Computed values

Task: estimate the harmonic transition-state theory on RPBE//rev-vdW-DF2 result for the reaction CF3CHO* → CF3CO* + H* on Ir(111) (remark: the saddle is mainly another motion than the bond's breaking).
Answer: lg(k_fwd/s⁻¹) at 200 °C 12.0, lg(k_fwd/s⁻¹) at 300 °C 12.1, lg(k_fwd/s⁻¹) at 400 °C 12.1, lg(k_rev/s⁻¹) at 300 °C, site-normalised, unit coverages 4.6 and log10 of the reactive sticking probability at 300 °C -6.7